Simulation summary

We ran DD-PBE0 on HSE06 geometries on Nb_Mg in MgO (Q = +1, spin-1 state, approximately tetragonal D4h symmetry) and found that its sum of Mg atomic spin populations is 0.05 electrons, its sum of Nb atomic spin populations is 1.52 electrons and its sum of O atomic spin populations is 0.43 electrons.